First-principles data

Q: What does DFT (r2SCAN) give for cubic AgGaCr4S8 in F-43m (at 300 K)?
A: The κ_L is 9.4 W/(m K), the isotopically pure lattice thermal conductivity is 9.5 W/(m K), the lattice thermal conductivity including grain-boundary scattering (100 nm grains) is 3.9 W/(m K), the lattice heat diffusivity is 4.7 mm²/s, the isochoric heat capacity per unit volume is 1.99 MJ/(m³ K) and the heat-capacity-weighted anharmonic linewidth-to-frequency ratio in percent is 0.76.